Simulation summary

| compound | symmetry | system | theory | remark | result |
|---|---|---|---|---|---|
| zinc-blende boron monoarsenide | - | Vac_As defect | hybrid DFT (HSE06) | v_As(0) can rearrange into a lower defect | net spin moment (charge 0) 1 μB |
| wurtzite gallium mononitride | - | nearest-neighbor F_N–S_N pair | hybrid DFT (HSE06) | - | net spin moment (charge +3) 0 μB; net spin moment (charge +1) 0 μB |
| diamond-cubic germanium | Fd-3m | nearest-neighbor Al_Ge–As_Ge pair | hybrid DFT (HSE06) | - | net spin moment (charge 0) 0 μB |
| wurtzite aluminium nitride | P63mc | nearest-neighbor Mg_Al–H_i pair | hybrid DFT (HSE06) | - | net spin moment (charge +1) 1 μB; net spin moment (charge 0) 0 μB; net spin moment (charge -2) 0 μB |